Calculations on the W_{Ti} defect (site 3 of 3) in PdTi5 [Cmmm] (W doping level: 10%) with PBEsol yield a near-Fermi-level density of states (DOS, window half-width ≈ 0.4 eV) of 1.249 states/eV per atom. With optB86b-vdW, we obtain for a neutral As-on-In antisite (next to 6 As) in In3As2Sb [P-3m1] (24-atom cell, from the pure elements) (remark: doubtful: it includes the strain energy of another functional's geometry) a formation energy of 0.38 eV.